Calculated properties

We ran SevenNet-l3i5+D3(BJ) (machine-learned potential) on InAl3O6 (Cm) and found that its bulk modulus B is 164 GPa.